Calculated properties

Compound	Symmetry	Case	Functional	Remark	Result
amorphous In-Ga-O with In:Ga = 1:5	-	Ga atom (bonded to 4 O at 1.84 to 1.89 Å), quenched sample no. 2, free of defects	HSE06 on r2SCAN geometries	such values missed their lab check; a learned potential made the glass	C_Q(⁷¹Ga) -14.7 MHz
bare (010) surface of NiSi (space group Pnma, b < a and b < c)	-	C atom (bonded to 3 H and N; one of 3 alike) of intact adsorbed AlH3(NMe3), adsorbate coverage of 0.89 per nm²	PBEsol ΔSCF on r2SCAN+rVV10 geometries	not checked against measurements; the thin slab distorts; the surface is metastable, as it has a lower form; at best metastable, as a reacted form is lower; the hole is probably overscreened in this small cell	core-level C 1s binding-energy shift (relative to C bonded to 3 H and N in gaseous AlH3(NMe3), after adding the adsorbate-free surface's work function) 0.01 eV
Pca2₁ Hf₀.₇₅Zr₀.₂₅O₂ with 3.12% Ba on cation sites, compensated by vacancies on 1.56% of O sites	-	fully relaxed (zero stress), one Hf₂₃Zr₈BaO₆₃ SQS realization, single ferroelectric domain, Voigt axes 1 ∥ long lattice vector and 3 ∥ P counted from fluorite	r2SCAN+rVV10	not checked against measurements	elastic stiffness coefficient c44 (Voigt notation) 92 GPa; elastic stiffness coefficient c55 (Voigt notation) 90 GPa; elastic stiffness coefficient c66 (Voigt notation) 124 GPa
bond scission of adsorbed SiHF₃ that gives SiHF₂* and F* on rhodium (111)	-	-	optB88-vdW//rev-vdW-DF2	the same calculation in rev-vdW-DF2 missed its lab check; it probably has a faster way to split; DFT didn't follow the whole path	activation barrier relative to the adsorbed reactant 0.88 eV; apparent activation energy relative to the gas-phase reactant 0.58 eV
amorphous form of InGaZnO₄	-	Zn atom (bonded to 5 O at 1.97 to 2.24 Å), quenched sample no. 6, free of defects	r²SCAN	such values missed their lab check; a learned potential made the glass	nuclear quadrupole coupling constant C_Q of ⁶⁷Zn 22.9 MHz; EFG asymmetry parameter η 0.30
model ruthenium native oxide, disordered RuO₂ on Ru(0001), OH density 3.8 per nm²	-	reaction O-H* + Hf(NMe2)4 → O-Hf(NMe2)3* + HNMe2 (Hf(NMe2)4 = tetrakis(dimethylamido)hafnium) at a full inhibitor layer of (dimethylamino)trimethylsilane (bound by SiMe3(NMe2) + H* → SiC3H9* + C2H7N; 2.5 per nm²), less one molecule per cell,, lateral cell area 1.57 nm², under 10 Pa of gas	transition-state theory on optB88-vdW//r2SCAN+rVV10	not checked against measurements; from a constrained structure, not a true saddle; its electronic state is in doubt; one patch of a glass that a learned potential made; the top may be a constrained point on the way into the layer; with estimated vibrations	base-10 logarithm of the per-site net rate in s⁻¹ at 150 °C, assuming no competing reactions 0.3; base-10 logarithm of the per-site net rate in s⁻¹ at 250 °C, assuming no competing reactions -0.3; base-10 logarithm of the per-site net rate in s⁻¹ at 350 °C, assuming no competing reactions -0.8
amorphous InGaZnO_x (In/Ga/Zn molar ratio 4/2/3)	-	Ga atom (bonded to 4 O; 3.17 Å from the defect) at an O vacancy (charge +2; the missing O was bonded to 1 In, 2 Ga and 1 Zn; nearest metals In at 2.2 Å, Ga at 2.2 Å, Ga at 2.4 Å, Zn at 3.1 Å and Ga at 3.2 Å)	LAK on r2SCAN geometries	such values missed their lab check; a learned potential made the glass; the structure isn't a minimum in HSE06	C_Q(⁷¹Ga) 29.1 MHz
subsurface interstitial H under the Pd(111) surface	-	1.7 H atoms/nm², most stable site 2.15 to 4.3 Å deep	BEEF-vdW on rescaled rev-vdW-DF2 geometries	the same calculation in rev-vdW-DF2 missed its lab check on pure metals	hydrogen absorption energy E_abs referenced to gas-phase 1/2 H₂ (negative values are exothermic) 0.12 eV; energy with respect to surface-adsorbed H 0.46 eV
otherwise H-covered Si(001)-(2×1) with SB steps (rebonded)	-	reaction GeH2(g) → GeH2* (addition to dangling bonds; the Ge atom bridges the two sites) at two neighbouring rebonded atoms at a step's foot (bare Si and bare Si), surface supercell of 4.73 nm²	r2SCAN+rVV10	not checked against measurements	reaction energy relative to the separated reactants -3.50 eV
Al,Si-codoped polar orthorhombic (Pca2_1) Hf₀.₅Zr₀.₅O₂ with Al on 6.25% and Si on 3.12% of the cation sites and compensating vacancies on 1.56% of the O sites	-	fully relaxed, single Zr₁₅Hf₁₄Al₂SiO₆₃ SQS	DFT-LDA	not checked against measurements; the polar phase is strongly distorted	a 5.180 Å; b-axis length 4.952 Å; c-axis length 4.995 Å
gas-phase protolysis Rh(C2H4)2Cp + HCOOH → Rh(C2H4)2(HCOO) + CpH	-	-	ωB97M-V//ωB97X-D3(BJ)	this method missed its lab check on transition metals' reaction enthalpies	enthalpy of reaction at 298 K 78.0 kJ/mol; reaction free energy ΔG at 100 °C and 1 bar 76.0 kJ/mol; reaction free energy ΔG at 200 °C and 1 bar 75.5 kJ/mol; reaction free energy ΔG at 300 °C and 1 bar 75.1 kJ/mol; reaction free energy ΔG at 400 °C and 1 bar 74.7 kJ/mol
ZrO₂ in the tetragonal P42/nmc structure with Ba replacing 3.12% of the cations, charge-balanced by vacancies on 1.56% of the O sites	-	coherent with the (001) plane of the polar phase at 0% biaxial strain, in its own most stable orientation, one SQS supercell (Zr₃₁BaO₆₃)	DFT-LDA	the same calculation in r2SCAN+rVV10 missed its lab check	ΔE relative to the polar Pca2_1 film 23.7 meV per formula unit
amorphous InGaZnO_x (In/Ga/Zn molar ratio 3/1/1)	-	In atom (with a share of the trapped electrons; neighbours O at 2.12, 2.16, 2.33 and 2.39 Å; nearest metal Ga at 2.64 Å; 2.3 Å from the defect) at an O vacancy holding one H (charge -1; as H on metal; the missing O was bonded to 2 In and 2 Zn; nearest metals Zn at 2.0 Å, In at 2.3 Å, In at 2.4 Å, Ga at 2.5 Å and Zn at 2.6 Å)	r2SCAN ΔSCF	not checked against measurements; a learned potential made the glass; it may ionize in a larger cell; metals trap two of the electrons, and in HSE06 such forms are almost never as stable as charge +1; without the cell's charged background, about 0.2 eV higher per unit of positive charge	In 3d core-level shift (CLS) from the mean In binding energy in the pristine film -0.11 eV
H₂S + bare wurtzite ZnO(101̄0) system	-	coverage 0.75 per nm², reacted: split into SH (on Zn) and H (on O), 1 S-H bond opened	RPBE-D3//r2SCAN+rVV10	not checked against measurements	adsorption energy of the reacted state relative to the gas-phase molecule (negative if exothermic) -2.00 eV
freestanding (100)-oriented antipolar Pbca ZrO₂ thin film with a thickness of 6 cation layers	-	orientation given for a 10.1 × 5.3 × 5.1 Å bulk cell, each surface carrying 2 adsorbed HF per 27 Å²	r2SCAN+rVV10	not checked against measurements	average bond length of surface F bonded to 1 cation 1.94 Å; mean QTAIM charge of surface fluorine bonded to 1 cation -0.71 e; average surface M–O_4c bond length 2.18 Å; average Bader charge of 4-fold coordinated surface O -1.34 e; mean cation–OH bond distance for 2-fold coordinated OH at the surface 2.16 Å; average net charge from Bader analysis of surface OH attached to 2 metal centers -0.67 e
(111) face of bare copper	-	ordered monolayer of the carboxylic acid C5H10O2 (R-COOH → RCOO* + ½ H2, R = butyl), 4.55 molecules/nm², 1 per cell	optB88-vdW on rev-vdW-DF2 geometries	this kind of calculation missed its lab check; such changes were mostly too negative; noisy by about 0.05 eV	change in work function after coating (Δφ) -1.07 eV
dissociation of gaseous Ge(OH)₂⁻ into Ge(OH) and OH⁻	-	-	ωB97M-V//ωB97X-D3(BJ)	not checked against measurements	ΔE_diss(0 K) 2.85 eV
a-HfO₂/a-InGaZnO₄ interface with a nearby oxygen vacancy	-	1.5 Å into the amorphous HfO2 from interface 2, total charge 0, reaction: the O vacancy + H2 → 2 H on its cations	RPBE + transition-state theory with a kT/h prefactor	one path at one site in one model; the reactants have a lower arrangement; not checked against measurements	decadic logarithm of the forward rate constant in 1/s, corrected for zero-point energy, at 125 °C 8.3; decadic logarithm of the forward rate constant in 1/s, corrected for zero-point energy, at 400 °C 10.4
the (32-53) twin boundary in WC-type WC	-	-	r²SCAN	not checked against measurements	separation work with plain, relaxed crystal surfaces as the final state 4.90 J m⁻²; bulk work of separation W_sep for the same planes as the GB 8.87 J m⁻²
4H-SiC	P6₃mc, No. 186	V_C-N_C, 4H polytype, charge +1, on the C site with 4 Si at 1.89 Å and the C site with 4 Si at 1.88 to 1.90 Å, atom: C with 4 Si at 1.88 to 1.97 Å, 2.9 Å from the defect	HSE06 ΔSCF on r2SCAN geometries	such values missed their lab check	C 1s core-level shift relative to the same site in the perfect crystal 0.81 eV; C 1s core-level binding energy shift relative to the average over C sites in the perfect crystal 0.83 eV
zinc-blende GaAs	-	Pt_Ga center, charge state -1	r²SCAN	rough, as its electronic state depends on the k-points; sensitive to a small gap between the defect's levels	on-site spring constant k_min of platinum in the most compliant direction 7.4 eV/Å²; middle eigenvalue of the on-site force-constant matrix of Pt 12.6 eV/Å²; Pt self-force constant along the stiffest principal axis 12.9 eV/Å²
amorphous Si₃N₄ film surface with NH₂ and NH site densities of 4.3 and 4.3 nm⁻², respectively	-	reaction N-[C4H8O]* + Hf(OtBu)4 → N-Hf(OtBu)3* + [C4H8O]OtBu* (Hf(OtBu)4 = tetrakis(tert-butoxo)hafnium) at a full inhibitor layer of butanal (bound by butanal → C4H8O*; 0.9 per nm²), supercell area of 1.16 nm²	r2SCAN+rVV10	an unconfirmed saddle; one patch of a glass that a learned potential made; the slab has a lower form	d(C–O) of the reacting pair at the TS 2.57 Å; d(Hf–N) of the reacting pair at the TS 2.24 Å; d(C–N) of the reacting pair at the TS 2.75 Å; d(Hf–O) of the reacting pair at the TS 2.09 Å
amorphous InGaZnO_x (In/Ga/Zn molar ratio 2/1/1)	-	In atom (bonded to 5 O; 3.48 Å from the defect) at an O vacancy (charge +2; the missing O was bonded to 3 In; nearest metals In at 2.2 Å, In at 2.5 Å, Ga at 2.7 Å, Zn at 2.7 Å and Zn at 2.8 Å)	r²SCAN	such values missed their lab check, which had only other elements; a learned potential made the glass; includes a lasting rearrangement of the glass	¹¹⁵In quadrupolar coupling constant C_Q -61 MHz; EFG asymmetry parameter η 0.36
SiO₂/4H-SiC(11̄00)	-	C atom (bonded to 1 O at 1.53 Å and 3 Si at 1.89 to 1.92 Å; 2.2 Å from the defect's centre; 1.1 Å into the 4H-SiC from the interface) at interstitial H (charge +1; 0.5 Å into the amorphous SiO2 from the interface) in a stack	HSE06 ΔSCF	atoms' shifts narrowly missed their lab check; one small model of the interface	change in the same atom's C 1s binding energy on introducing the defect 1.23 eV
the Ca vacancy on Ca/Si-terminated CrB-type CaSi(001)	-	ideal cut	r2SCAN + transition-state theory with r2SCAN vibrations	this method missed its lab check on pure metals' adatoms; its lowest form is Si vacancy plus Si on Ca's site; this ideal face wouldn't be stable in equilibrium; uses lower magnetic states in which it wasn't relaxed	log10 D of the defect itself, not weighted by its concentration, in cm²/s at 300 °C along [100] -15.8
the aqueous cleavage of the Si-O bond of Si(OSiH3)2(OH)-OSiH3 (a cluster model of SiO2) by water (helped by acetic acid)	-	3 further explicit waters, etchant at 1 mol/L, associative path	PBE0-D3(BJ)/SMD//B3LYP-D4	this method missed its lab check; the change with temperature is unreliable	log₁₀(k_TST/s⁻¹) per bond (80 °C, [etchant] = 1 M) -0.8
polar orthorhombic (Pca21) Hf0.5Zr0.5O2 with Er on 6.25% of the cation sites and compensating vacancies on 1.56% of the O sites	-	(001) film at -2% biaxial strain, one quasi-random Hf15Zr15Er2O63 cell, single domain, axis 1 the long one and 3 along the polarization as counted from fluorite	r2SCAN+rVV10	not checked against measurements	effective piezoelectric coefficient d33,f of a clamped film along the film normal -2.18 pm/V
free pair of neutral rubidium and antimony atoms	-	in the lowest electronic state located	scalar-relativistic r2SCAN	-	highest occupied one-electron energy level at an internuclear separation of 0.7 Å -3.91 eV; highest occupied one-electron energy level at an internuclear separation of 0.8 Å -3.81 eV; highest occupied one-electron energy level at an internuclear separation of 0.9 Å -3.88 eV; highest occupied one-electron energy level at an internuclear separation of 1 Å -3.95 eV; highest occupied one-electron energy level at an internuclear separation of 1.1 Å -3.98 eV; highest occupied one-electron energy level at an internuclear separation of 1.2 Å -3.96 eV
amorphous HfO2 with 6.7 F per nm²	-	reaction Hf* + 4 F* + Hhfac(g) → Hf vacancy + HfF3(hfac)(g) + HF(g) at a top Hf atom (originally bonded to 5 F and 1 O), 1.19 nm² cell	RPBE//r2SCAN+rVV10	r2SCAN+rVV10 missed its lab check on which materials etch; one patch of a glass that a learned potential made; the surface is metastable, as it has a lower form	energy change of the overall reaction per etched atom 1.72 eV
Ca-substituted m-phase Hf₀.₅Zr₀.₅O₂ (P21/c) with a Ca cation fraction of 3.12% and a compensating O-vacancy fraction of 1.56%	-	coherent with the (001) plane of the polar phase at -3% biaxial strain, in its own most stable orientation, one SQS supercell (Zr₁₆Hf₁₅CaO₆₃)	r2SCAN+rVV10	not checked against measurements	direction-averaged clamped-strain static permittivity 17.3; static εzz at fixed strain, z along the film normal, the long axis along z and the twofold axis normal to z 15.1; direction-averaged optical permittivity 4.72; smallest principal component of the clamped static dielectric tensor 14.8; intermediate principal static dielectric constant (strain-clamped) 18.0; largest principal static εr at constant strain 19.0
Mo(cyclo[CCHCHCHCHCH]) adsorbed on Mo(321) precovered with 7.2 C per nm²	-	A = 1.11 nm²	rev-vdW-DF2	this method missed its lab check on clean surfaces; the surface itself rearranges; the layer rearranges into a higher form than its reference, and a lower one may exist	formation energy relative to Mo(s), CH₄(g) and H₂(g) 4.31 eV; E_ads − E_ads(clean surface), positive if weaker -0.37 eV
C-type Sc₂O₃	-	Hᵢ center, in the lowest-lying minimum on its diffusion path	r²SCAN	not checked against measurements	lowest eigenvalue of the elastic dipole tensor in charge state +1, with the Fermi level at the VBM (positive for lattice expansion) 0.9 eV; middle of the three eigenvalues of the elastic dipole P, charge state q = +1, Fermi level pinned at the VBM, P > 0 for expansion 2.8 eV; P_max(q = +1, EF = E_VBM), largest eigenvalue of the elastic dipole tensor (positive = expansion) 5.0 eV